First-principles data

crystal  symmetry  case  functional  energy relative to the unstrained cell [meV/atom]  mean in-plane stress, positive in tension [GPa]
Al$_{4}$HfZrC$_{5}$  R3m  -1% biaxial strain in the (0001) plane  PET-MAD-S 1.6 (machine-learned potential)  3.432  -4.743